{"compound": "Al", "space_group": "Fm-3m", "system": "in compression along [100], other stresses relaxed", "method": "r2SCAN", "strain energy at 0.8% compressive strain [meV/atom]": 0.3, "strain energy at 2% compressive strain [meV/atom]": 2.0, "strain energy at 4% compressive strain [meV/atom]": 8.5, "strain energy at 6% compressive strain [meV/atom]": 19.3, "strain energy at 8% compressive strain [meV/atom]": 33.8, "strain energy at 10% compressive strain [meV/atom]": 51.9}
{"compound": "Cu", "space_group": "Fm-3m", "system": "under uniaxial tension along [100], all other stress components relaxed", "method": "r2SCAN", "remark": "past the first instability in r2SCAN", "E_strain at tensile strain ε = 35% [meV/atom]": 378.0, "E_strain at tensile strain ε = 37.5% [meV/atom]": 421.2, "E_strain at tensile strain ε = 40% [meV/atom]": 464.3, "E_strain at tensile strain ε = 42.5% [meV/atom]": 507.0, "E_strain at tensile strain ε = 45% [meV/atom]": 548.8}
{"compound": "AsGa", "space_group": "F-43m", "system": "ordered P-for-As substitution (1 per 4 As sites), charge-neutral Ga4As3P cell with P-43m symmetry, sheared on the (111) plane in the [11-2] direction, remaining stresses relaxed to zero", "method": "r2SCAN", "stored elastic energy under 1.4% shear deformation [meV/atom]": 0.6, "stored elastic energy under 3.5% shear deformation [meV/atom]": 3.5, "stored elastic energy under 7% shear deformation [meV/atom]": 13.2, "stored elastic energy under 10.5% shear deformation [meV/atom]": 28.5, "stored elastic energy under 14% shear deformation [meV/atom]": 48.7, "stored elastic energy under 17.5% shear deformation [meV/atom]": 72.9}
{"compound": "MoP", "space_group": "P-6m2", "system": "WC-type crystal, [2-1-10] tensile test, cell otherwise free to relax", "method": "r2SCAN", "E_strain at tensile strain ε = 15% [meV/atom]": 206.6, "E_strain at tensile strain ε = 17.5% [meV/atom]": 258.0, "E_strain at tensile strain ε = 20% [meV/atom]": 307.8, "E_strain at tensile strain ε = 22.5% [meV/atom]": 356.4, "E_strain at tensile strain ε = 25% [meV/atom]": 401.8}
{"compound": "CaF2", "space_group": "Fm-3m", "system": "fluorite phase, (111)[11-2] shear deformation with the remaining strain components free to relax", "method": "r2SCAN", "remark": "past the first instability in r2SCAN", "stored elastic energy under 28% shear deformation [meV/atom]": 134.9}
{"compound": "C", "space_group": "Fd-3m", "system": "in shear on (111) along [1-10], other stresses relaxed", "method": "r2SCAN", "stored elastic energy under 1.4% shear deformation [meV/atom]": 1.8, "stored elastic energy under 3.5% shear deformation [meV/atom]": 11.3, "stored elastic energy under 7% shear deformation [meV/atom]": 44.9, "stored elastic energy under 10.5% shear deformation [meV/atom]": 100.1, "stored elastic energy under 14% shear deformation [meV/atom]": 175.7, "stored elastic energy under 17.5% shear deformation [meV/atom]": 269.9}
{"compound": "LiTaO3", "space_group": "R3c", "system": "LiNbO3-type structure, in compression along [2-1-10], other stresses relaxed", "method": "r2SCAN", "strain energy at 0.8% compressive strain [meV/atom]": 0.5, "strain energy at 2% compressive strain [meV/atom]": 3.1, "strain energy at 4% compressive strain [meV/atom]": 12.0, "strain energy at 6% compressive strain [meV/atom]": 26.8, "strain energy at 8% compressive strain [meV/atom]": 47.4, "strain energy at 10% compressive strain [meV/atom]": 73.4}
{"compound": "GaP", "space_group": "F-43m", "system": "under uniaxial tension along [100], all other stress components relaxed", "method": "r2SCAN", "E_strain at tensile strain ε = 30% [meV/atom]": 570.8, "E_strain at tensile strain ε = 32.5% [meV/atom]": 651.8, "E_strain at tensile strain ε = 35% [meV/atom]": 732.7, "E_strain at tensile strain ε = 37.5% [meV/atom]": 811.7}
{"compound": "MoSi2", "space_group": "I4/mmm", "system": "C11b-type structure, tensile axis [110], uniaxial stress state", "method": "r2SCAN", "E_strain at tensile strain ε = 1% [meV/atom]": 1.8, "E_strain at tensile strain ε = 2.5% [meV/atom]": 11.0, "E_strain at tensile strain ε = 5% [meV/atom]": 41.4, "E_strain at tensile strain ε = 7.5% [meV/atom]": 87.6, "E_strain at tensile strain ε = 10% [meV/atom]": 145.8}
{"compound": "W", "space_group": "Im-3m", "system": "under uniaxial tension along [110], all other stress components relaxed", "method": "r2SCAN", "E_strain at tensile strain ε = 15% [meV/atom]": 355.2, "E_strain at tensile strain ε = 17.5% [meV/atom]": 459.3, "E_strain at tensile strain ε = 20% [meV/atom]": 571.5}
{"compound": "Ge", "space_group": "Fd-3m", "system": "ordered Si-for-Ge substitution (1 per 8 Ge sites), cell formula Ge7Si, SG P-43m, charge 0, tensile axis [111], other σ_ij = 0", "method": "r2SCAN", "E_strain at tensile strain ε = 1% [meV/atom]": 1.1, "E_strain at tensile strain ε = 2.5% [meV/atom]": 6.9, "E_strain at tensile strain ε = 5% [meV/atom]": 26.2, "E_strain at tensile strain ε = 7.5% [meV/atom]": 56.2, "E_strain at tensile strain ε = 10% [meV/atom]": 94.7, "E_strain at tensile strain ε = 12.5% [meV/atom]": 140.0}
{"compound": "Mo", "space_group": "Im-3m", "system": "under [110] uniaxial compressive stress", "method": "r2SCAN", "strain energy at 11% compressive strain [meV/atom]": 193.1, "strain energy at 12% compressive strain [meV/atom]": 227.4, "strain energy at 13% compressive strain [meV/atom]": 262.0, "strain energy at 14% compressive strain [meV/atom]": 294.9}